First-principles data

[rev-vdW-DF2] CHC(C)O on the (211) surface of rhodium: shortest bond from adsorbate C to surface Rh = 1.94 Å, longest C-C bond length within the adsorbate = 1.49 Å, C-H bond length within the adsorbate = 1.10 Å, C-O bond length within the adsorbate = 1.22 Å